crystal	space group	case	theory	remark	result
Ga7AlAs8	F-43m, no. 216	F substituting for As, ordered alloy, 16e, first shell of 1 Al and 3 Ga at 2.45 Å on average, atoms exchanged with elemental reservoirs	HSE06	not checked against measurements	midgap formation energy -1.12 eV; ground-state defect charge for EF − EV = Eg/2 0.00 e; E_form at the VBM (q = +2) -2.44 eV; E_form at the VBM (q = 0) -1.12 eV
rhombohedral bismuth selenide	-	Pd substituting for Bi, atoms exchanged with reservoirs of the pure elements	HSE06	a hybrid suits this metal reservoir poorly; not checked against measurements	midgap formation energy 1.02 eV; ground-state defect charge for EF − EV = Eg/2 -1 e; E_form at the VBM (q = +1) 0.76 eV; E_form at the VBM (q = 0) 1.06 eV; E_form at the VBM (q = -1) 1.44 eV